GeSi3O8 in Immm by GGA-PBE -> formation energy -2.32 eV/atom